Computed values

compound, symmetry, case, functional, result
tetragonal SrInN, P4/nmm, -, DFT-PBEsol, DOS near EF (about ±0.2 eV) 0.173 states/eV per atom
tetragonal W₄AlGe, I422, lattice parameters set to Ta₄AlGe values, DFT-r2SCAN, DOS near EF (about ±0.2 eV) 0.713 states/eV per atom
tetragonal Ba₄Zn, I4/mmm, -, DFT (LDA), DOS near EF (about ±0.2 eV) 1.552 states/eV per atom
trigonal RuIr₂Ag, P3m1, -, DFT (LDA), DOS near EF (about ±0.2 eV) 1.171 states/eV per atom; ⟨vF⟩ 3.396 10⁵ m/s
monoclinic Zr₂MoCN, C2, -, DFT-r2SCAN, DOS near EF (about ±0.2 eV) 0.358 states/eV per atom
cubic Rh₂CuSn, Fm3̄m, lattice parameters set to Rh₂CuGe values, SCAN, DOS near EF (about ±0.2 eV) 0.323 states/eV per atom; ⟨vF⟩ 6.081 10⁵ m/s
orthorhombic Sn₂V₂CGe₃, Pmm2, -, DFT-PBEsol, DOS near EF (about ±0.2 eV) 0.696 states/eV per atom; spin polarisation near the Fermi level 4.08 %; highest spin magnetic moment among all atomic sites 0.235 Bohr magnetons
tetragonal AuSn₂In, I4/mmm, -, DFT-HSE06, DOS near EF (about ±0.2 eV) 0.345 states/eV per atom